Calculated properties

r²SCAN molecular dynamics gives a recoiling In atom in InGaAs2 (CuAu-ordered zinc blende structure, bonded to 4 As, 144-atom cell at 0 K, kicked about 3° off [001], 50° from pointing at a bonded neighbour, on a line that passes 2.0 Å from the As atom 1.7 Å ahead, one trajectory after a recoil of 18.8 eV) a distance of the struck atom from its site (at 838.92 fs) of 5.02 Å and a distance of the struck atom from its site (at 1251.42 fs) of 5.76 Å.
r²SCAN molecular dynamics predicts that the Sb knock-on in gallium antimonide (GaSb) in F-43m, #216 (one 13.1 eV recoil event along [0.75 0.4 1] in a 144-atom cell at 0 K, 4-fold coordinated by Ga, launched 54° from the vector to a bonded neighbour, initial line of flight passing 1.4 Å from the Sb atom 4.1 Å ahead) has a distance of the struck atom from its site (at 859.19 fs) of 4.73 Å and a distance of the struck atom from its site (at 1294.19 fs) of 4.27 Å.
r²SCAN molecular dynamics predicts that the Mo knock-on in molybdenum disulfide (MoS$_2$) (2H polytype (6 S neighbours), 150-atom box at 0 K on the r2SCAN+rVV10 lattice, knock-on aimed ~3° off one bond and away from its partner, 42° from head-on at a bonded neighbour, 47° from the c axis, clearing the S atom 3.8 Å ahead by 1.3 Å, single 27.1 eV knock-on run) has a distance of the struck atom from its site (at 70.64 fs) of 3.03 Å, a distance of the struck atom from its site (at 102.08 fs) of 3.89 Å, a distance of the struck atom from its site (at 153.01 fs) of 4.59 Å, a distance of the struck atom from its site (at 230.19 fs) of 3.98 Å, a distance of the struck atom from its site (at 340.29 fs) of 2.70 Å and a distance of the struck atom from its site (at 509.79 fs) of 3.32 Å.